DFT results

S substituting for Co at the coincidence interface of Si-terminated CoSi2(111) with N-terminated WC-type TaN(0001), substituting for Co 1.9 Å from the interface plane, one solute atom per 0.86 nm², matched at 7:12 surface cells, rotated by 10.9°, TaN strained by -2.2% and -2.2%
functional: r²SCAN
remark: not checked against measurements; an idealized interface, with no sites tried inside the TaN; a lower structure may exist; the clean interface may be only metastable
segregation energy relative to a substitutional site in bulk CoSi₂ (negative = favorable segregation): -0.97 eV

a Si vacancy near the interface of SiO2 on 4H-SiC(1-100), 5.5 Å into the 4H-SiC from interface 1, at a site bonded to 4 C
functional: HSE
remark: one site in one model; the defect moves or rebonds away from this site; this method missed its lab check
A_iso(C-13) at the site of maximum spin density, q = +1: 124.0 MHz

Ta₄N₅ (I4/m, #87), migration of the O interstitial, in the slowest direction, within the (001) plane
functional: RPBE + harmonic transition-state theory on rescaled r²SCAN geometries and vibrations
remark: not checked against measurements; most of the impurity would be trapped at vacancies, so a measured diffusivity would be lower
log10 of the diffusion coefficient in m²/s at 100 °C: -36.8
log10 of the diffusion coefficient in m²/s at 400 °C: -23.2
log10 of the diffusion coefficient in m²/s at 800 °C: -16.9
effective activation energy of diffusivity, −kB d(ln D)/d(1/T), at 400 °C: 2.26 eV
log10 of the diffusion pre-exponential factor D0 (m²/s) at 400 °C: -6.2

amorphous In-Ga-Zn oxide (In:Ga:Zn = 1:3:6), O atom (bonded to 1 In, 1 Ga and 1 Zn; 3.09 Å from the defect) at interstitial H (charge -1; as a hydroxyl; nearest metals Ga at 2.5 Å, Zn at 2.7 Å, Ga at 2.8 Å, Zn at 2.9 Å and In at 2.9 Å)
functional: HSE06 on r²SCAN geometries
remark: such values missed their lab check; a learned potential made the glass; metals trap two of the electrons, and in HSE06 such forms are almost never as stable as charge +1; includes a lasting rearrangement of the glass
C_Q(¹⁷O): 4.01 MHz

Si(GeH₃)₃-GeH₃ + OH⁻ + N(CH₃)₄⁺ reaction (aqueous, Si-Ge cleavage, SiGe cluster model), 3 further explicit waters, etchant at 1 mol/L, its parts already together, associative path
functional: LC-ωPBE-D3(BJ)/SMD//B3LYP-D4
remark: this method missed its lab check; the change with temperature is unreliable; ωB97M-V's barriers for Ge and SiGe are far above those from measured etch rates
log10(k_Eyring/s⁻¹) per bond at 80 °C with 1 mol/L pre-associated etchant: 2.0

Si₂₈B₆P₄O₇₅ model of BPSG with three B and two P for every 14 Si, reaction Si-O + HCl → Si-Cl + H-O of one molecule with one Si-O bond, at one 1.61 Å bond picked for a low transition state, with the attacked Si bonded to 4 O, and the leaving O to 2 Si at an angle of 140° to the bond
functional: PBE0-D3(BJ) on r²SCAN+rVV10 geometries
remark: not checked against measurements; the glass is a bond-switching model
energy of the unreacted molecule adjacent to the bond vs. the isolated molecule and guest-free glass: 0.08 eV

single F atom on free-standing 1L h-BN with a single B vacancy rimmed by 3 substitutional O atoms
functional: HSE06-D3(BJ) on r²SCAN+rVV10 geometries
remark: r2SCAN+rVV10 missed the one such barrier measured; bonds of the sheet break open; partly strain, at r2SCAN+rVV10's lattice constant
energy barrier for passing through the sheet from the landing site: 1.55 eV
TS energy for crossing the sheet (free-atom reference): 0.32 eV
saddle-point energy for passage through the sheet, referenced to ½ F₂: 1.08 eV
transition-state energy for passing through, relative to an adatom on the pristine sheet: 1.41 eV

c-indium oxide, Zr on the In site neighboring Mg on the In site, charge +1, spin 1/2, on the In site with 6 O at a mean 2.18 Å and the In site with 6 O at a mean 2.19 Å, about C1 symmetry, nucleus: In with 6 O at 2.12 to 2.29 Å, 2.29 Å from the atom with the most spin
functional: PBEsol on HSE06 geometries
remark: the isotropic part lacks core polarization
¹¹⁵In isotropic hyperfine constant: -53.5 MHz
axial hyperfine parameter b for indium-115 (with A∥ = a + 2b): -1.94 MHz

surface reaction CH₃CH₂I_ads → CH₂CH₂I_ads + H_ads on single-crystal Co(0001)
functional: optB88-vdW//rev-vdW-DF2
remark: the same calculation in rev-vdW-DF2 missed its lab check; the path may rise further; only an estimate, as no saddle converged; a reactant or product has no intact minimum; further bonds break past the saddle
activation energy from the adsorbed reactant: 0.30 eV
ETS − E(gas-phase reactant): -0.77 eV

a-HfO₂, initially bare, with O swapped for 2 F at 10.0 nm⁻², recoil ejection of HfF from the surface, kick along the outward normal to the group HfF as a whole with ligands that it shared with its neighbours, which has 3 Hf-O, 2 Hf-F and 1 F-Hf bonds to the surface and whose Hf lies 3.39 Å below the highest atom, 1.19 nm² cell at 0 K
functional: r²SCAN
remark: a learned potential made the glass
mean Bader charge on the bonded F neighbors before the kick: -0.76 e
mean Bader charge on the bonded Hf neighbors before the kick: 2.80 e
mean Bader charge on the bonded O neighbors before the kick: -1.30 e

amorphous In-Zn oxide (In:Zn = 5:1), O atom (bonded to 4 In; 3.28 Å from the defect) at an O vacancy holding one H (charge +1; as H on metal; the missing O was bonded to 1 In and 2 Zn; nearest metals Zn at 1.8 Å, Zn at 1.9 Å, In at 2.0 Å, In at 3.2 Å and In at 3.7 Å)
functional: r²SCAN
remark: not checked against measurements; a learned potential made the glass; without the cell's charged background, about 0.2 eV higher per unit of positive charge; with the core hole its sign may differ
O 1s XPS binding energy shift (initial-state approximation) referenced to the mean of all O sites in the defect-free film: 0.12 eV
initial-state oxygen 1s core-electron binding energy minus that of the same atom without the defect: 0.15 eV

OH-terminated α-cristobalite SiO₂(101) with 4.9 single Si-OH groups per nm², band of the O-H stretch of OH bonded to Si (one mode per cell) at the reacting site before the step O-SiMe3* + MoO2Cl2 → O-MoO2Cl* + SiMe3Cl (earlier: SiMe3(NMe2) binds at O-H and loses NMe2 as HNMe2), 1.6 nm² cell
functional: GGA-PBEsol
avg. bond length (stretching bonds): 0.975 angstrom